Calculated properties

When orthorhombic CsLiDy₂S₄ [No. 63] is calculated with r2SCAN+rVV10, the minimum lithium–sulfur bond distance d_min is 2.34 angstrom, the minimum dysprosium–sulfur bond distance d_min is 2.71 angstrom and the minimum cesium–sulfur bond distance d_min is 3.35 angstrom.

We ran r2SCAN meta-GGA on PtF4 [P212121] and found that its minimum platinum–fluorine bond distance d_min is 1.87 angstrom.

When hexagonal Y₃NiPt₂Sn₃ [No. 189] is calculated with r2SCAN meta-GGA, the minimum nickel–tin bond distance d_min is 2.69 angstrom, the minimum platinum–tin bond distance d_min is 2.86 angstrom and the minimum yttrium–platinum bond distance d_min is 2.99 angstrom.

When orthorhombic Fe₂Ni [No. 71] is calculated with r2SCAN meta-GGA, the minimum iron–nickel bond distance d_min is 2.47 angstrom.

When orthorhombic Rb₅NbO₄F₂ [No. 38] is calculated with r2SCAN meta-GGA, the minimum niobium–oxygen bond distance d_min is 1.86 angstrom, the minimum rubidium–oxygen bond distance d_min is 2.73 angstrom and the minimum rubidium–fluorine bond distance d_min is 2.74 angstrom.

When SrTbAl3O7 [Cmm2] is calculated with r2SCAN meta-GGA, the minimum aluminum–oxygen bond distance d_min is 1.72 angstrom, the minimum terbium–oxygen bond distance d_min is 2.26 angstrom and the minimum strontium–oxygen bond distance d_min is 2.52 angstrom.

We ran r2SCAN meta-GGA on monoclinic ordered Ba₀.₅Sr₁.₅Au [No. 12] and found that its NN Au–Au separation is 2.98 angstrom, its minimum strontium–gold bond distance d_min is 3.17 angstrom and its minimum barium–gold bond distance d_min is 3.44 angstrom.

We ran r2SCAN meta-GGA on monoclinic K₂UZrS₄ [No. 10] and found that its minimum zirconium–sulfur bond distance d_min is 2.65 angstrom, its minimum uranium–sulfur bond distance d_min is 2.78 angstrom and its minimum potassium–sulfur bond distance d_min is 3.09 angstrom.